r2SCAN+DMFT at 600 K with a fixed double counting, paramagnetic run on Cu1 Ni3 in I4/mmm, double counting: fixed, kelvin: 600 finished: DMFT spectral gap in the paramagnetic state = 0.0 eV
r2SCAN+DMFT at 600 K with a fixed double counting, paramagnetic run on Fe1 Si1 Zr1 in Pnma, double counting: fixed, kelvin: 600 finished: DMFT spectral gap in the paramagnetic state = 0.0 eV
r2SCAN+DMFT at 600 K with a fixed double counting, paramagnetic run on CuAu-type NiPt, double counting: fixed, kelvin: 600 finished: DMFT spectral gap in the paramagnetic state = 0.0 eV, largest dynamically screened local magnetic moment along a single axis in the paramagnetic phase (DMFT) = 0.28 μ_B [expt.: Pt0.5Ni0.5 (alloy, disordered fcc, Fm-3m): band gap 0 eV (a metal, no gap)]
r2SCAN+DMFT at 600 K with a fixed double counting, paramagnetic run on Fe4 Pt5 Zn1 in P4/mmm, double counting: fixed, kelvin: 600 finished: DMFT spectral gap in the paramagnetic state = 0.0 eV
r2SCAN+DMFT at 600 K with a fixed double counting, paramagnetic run on As1 Ca1 Co1 H1 in P4/nmm, double counting: fixed, kelvin: 600 finished: DMFT spectral gap in the paramagnetic state = 0.0 eV, DMFT quasiparticle mass enhancement m*/mb = 1.49, Sommerfeld coefficient γ per formula unit from DMFT = 11.1 mJ/(mol K²), largest dynamically screened local magnetic moment along a single axis in the paramagnetic phase (DMFT) = 0.29 μ_B, max. local √⟨m_z²⟩ (DMFT) = 1.43 μ_B
r2SCAN+DMFT at 600 K with a fixed double counting, paramagnetic run on tau1-Fe3Al3Si2, double counting: fixed, kelvin: 600 finished: DMFT spectral gap in the paramagnetic state = 0.0 eV
r2SCAN+DMFT at 600 K with a fixed double counting, paramagnetic run on Al1 Co28 in I-43m, double counting: fixed, kelvin: 600 finished: DMFT spectral gap in the paramagnetic state = 0.0 eV
r2SCAN+DMFT at 600 K with a fixed double counting, paramagnetic run on Ta6Fe7 μ phase, double counting: fixed, kelvin: 600 finished: DMFT spectral gap in the paramagnetic state = 0.0 eV, largest dynamically screened local magnetic moment along a single axis in the paramagnetic phase (DMFT) = 0.72 μ_B
r2SCAN+DMFT at 600 K with a fixed double counting, paramagnetic run on Co3 Ni2 Y1 in P6/mmm, double counting: fixed, kelvin: 600 finished: DMFT spectral gap in the paramagnetic state = 0.0 eV
r2SCAN+DMFT at 600 K with a fixed double counting, paramagnetic run on Al1 Mn3 Nb2 in P63/mmc, double counting: fixed, kelvin: 600 finished: DMFT spectral gap in the paramagnetic state = 0.0 eV
r2SCAN+DMFT at 600 K with a fixed double counting, paramagnetic run on Fe14 Mn1 Si1 in Cmmm, double counting: fixed, kelvin: 600 finished: DMFT spectral gap in the paramagnetic state = 0.0 eV, max. local √⟨m_z²⟩ (DMFT) = 3.05 μ_B
r2SCAN+DMFT at 600 K with a fixed double counting, paramagnetic run on HfCoGe in Pnma, double counting: fixed, kelvin: 600 finished: DMFT spectral gap in the paramagnetic state = 0.0 eV, DMFT quasiparticle mass enhancement m*/mb = 1.35, largest dynamically screened local magnetic moment along a single axis in the paramagnetic phase (DMFT) = 0.25 μ_B
r2SCAN+DMFT at 600 K with a fixed double counting, paramagnetic run on Ir1 Mn2 in Cmcm, double counting: fixed, kelvin: 600 finished: DMFT spectral gap in the paramagnetic state = 0.0 eV, max. local √⟨m_z²⟩ (DMFT) = 3.30 μ_B
r2SCAN+DMFT at 600 K with a fixed double counting, paramagnetic run on Co1 Ga1 Mn1 in I4mm, double counting: fixed, kelvin: 600 finished: DMFT spectral gap in the paramagnetic state = 0.0 eV, largest dynamically screened local magnetic moment along a single axis in the paramagnetic phase (DMFT) = 3.16 μ_B, max. local √⟨m_z²⟩ (DMFT) = 3.41 μ_B
r2SCAN+DMFT at 600 K with a fixed double counting, paramagnetic run on Fe2 Ge2 Th1 in I4/mmm, double counting: fixed, kelvin: 600 finished: DMFT spectral gap in the paramagnetic state = 0.0 eV, largest dynamically screened local magnetic moment along a single axis in the paramagnetic phase (DMFT) = 0.67 μ_B, max. local √⟨m_z²⟩ (DMFT) = 1.91 μ_B
r2SCAN+DMFT at 600 K with a fixed double counting, paramagnetic run on Hf2Re3Mn in P63/mmc, double counting: fixed, kelvin: 600 finished: DMFT spectral gap in the paramagnetic state = 0.0 eV, max. local √⟨m_z²⟩ (DMFT) = 2.28 μ_B
r2SCAN+DMFT at 600 K with a fixed double counting, paramagnetic run on B2 MnZn, double counting: fixed, kelvin: 600 finished: DMFT spectral gap in the paramagnetic state = 0.0 eV
r2SCAN+DMFT at 600 K with J = 1 eV and a fixed double counting, paramagnetic run on MnFeAl in P4/nmm, j: 1.0, double counting: fixed, kelvin: 600 finished: DMFT spectral gap in the paramagnetic state = 0.0 eV, max. local √⟨m_z²⟩ (DMFT) = 3.53 μ_B
r2SCAN+DMFT at 600 K with a fixed double counting, paramagnetic run on Fe1 Ga1 Mn1 in Pnma, double counting: fixed, kelvin: 600 finished: DMFT spectral gap in the paramagnetic state = 0.0 eV, largest dynamically screened local magnetic moment along a single axis in the paramagnetic phase (DMFT) = 2.92 μ_B, max. local √⟨m_z²⟩ (DMFT) = 3.26 μ_B
r2SCAN+DMFT at 600 K with a fixed double counting, paramagnetic run on Fe2 Mn1 Sn3 in Cmmm, double counting: fixed, kelvin: 600 finished: DMFT spectral gap in the paramagnetic state = 0.0 eV, largest dynamically screened local magnetic moment along a single axis in the paramagnetic phase (DMFT) = 2.83 μ_B, max. local √⟨m_z²⟩ (DMFT) = 3.15 μ_B
r2SCAN+DMFT at 600 K with a fixed double counting, paramagnetic run on Fe3 Ge1 Ta2 in P63/mmc, double counting: fixed, kelvin: 600 finished: DMFT spectral gap in the paramagnetic state = 0.0 eV
r2SCAN+DMFT at 600 K with a fixed double counting, paramagnetic run on Co1 Mn1 P1 in Pnma, double counting: fixed, kelvin: 600 finished: DMFT spectral gap in the paramagnetic state = 0.0 eV, largest dynamically screened local magnetic moment along a single axis in the paramagnetic phase (DMFT) = 2.44 μ_B, max. local √⟨m_z²⟩ (DMFT) = 2.91 μ_B
r2SCAN+DMFT at 600 K with a fixed double counting, paramagnetic run on Mn1 Pt1 Sb1 in F-43m, double counting: fixed, kelvin: 600 finished: DMFT spectral gap in the paramagnetic state = 0.0 eV, largest dynamically screened local magnetic moment along a single axis in the paramagnetic phase (DMFT) = 3.99 μ_B, max. local √⟨m_z²⟩ (DMFT) = 4.08 μ_B
r2SCAN+DMFT at 600 K with a fixed double counting, paramagnetic run on Co8 Ni3 in C2/m, double counting: fixed, kelvin: 600 finished: DMFT spectral gap in the paramagnetic state = 0.0 eV